crystal & space group & method & result \\
\hline
Ta$_2$Mg$_3$O$_8$ & C2/c & r2SCAN shifted to the HSE06 gap & refractive index at 589 nm (nearly perpendicular to the bc plane) 1.87; refractive index at 589 nm (at 7° from c) 1.90; refractive index at 589 nm (along b) 1.90 \\
IrRh$_3$Y$_2$P$_4$ & P$\bar{4}$m2 & r²SCAN & interband ε2 (3 eV) 14; interband ε2 (5 eV) 8.1 \\
BaTeO$_4$ & I4$_1$/a & r2SCAN shifted to the HSE06 gap & refractive index at long wavelengths 1.81; electronic permittivity 3.27; refractive index at 589 nm 1.84; birefringence at long wavelengths 0.013; birefringence at 589 nm 0.013; Abbe number 36 \\
ZnPt$_2$Sr & R$\bar{3}$m & r²SCAN & plasma frequency 3.46 eV; rms Fermi velocity 5.15 ×10⁵ m/s; resistivity times mean free path 21.9 ×10⁻¹⁶ Ω m²; lowest plasma frequency 3.16 eV; highest plasma frequency 4.00 eV; resistivity times mean free path along best axis 17.0 ×10⁻¹⁶ Ω m² \\
GaMnIr$_2$ & Fm$\bar{3}$m & r²SCAN & net moment 0.0 μB/atom \\
ZnPtSrBa & R3m & r2SCAN+rVV10 & plasma frequency 2.60 eV; rms Fermi velocity 4.21 ×10⁵ m/s; resistivity times mean free path 34.1 ×10⁻¹⁶ Ω m²; lowest plasma frequency 2.57 eV; highest plasma frequency 2.65 eV; resistivity times mean free path along best axis 33.6 ×10⁻¹⁶ Ω m² \\
MnRhZnGa & F-43m & r²SCAN & states at the Fermi level 0.36 per eV per atom \\
Ce2P3N7 & C2/c & r²SCAN & site moments (Ce) 0.94 μB \\
Ba2InGa4Ge3 & P-4m2 & r²SCAN & shear modulus 22.2 GPa; Young's modulus 58.2 GPa; Poisson ratio 0.31; density 6.16 g/cm³; hydrostatic bulk modulus 51.9 GPa; universal anisotropy index 2.0 \\
Mo$_3$NiS$_4$ & P$\bar{1}$ & r²SCAN & nearest neighbours (Ni–S) 2.24 Å; nearest neighbours (Mo–S) 2.39 Å \\
BaH2Te2O8 & P21/c & r²SCAN & distance to the next valence band 0.00 eV \\
InPdLi$_2$ & F$\bar{4}$3m & r²SCAN & mean Bader charge (Li) 0.85 e; mean Bader charge (Pd) -1.39 e; mean Bader charge (In) -0.31 e \\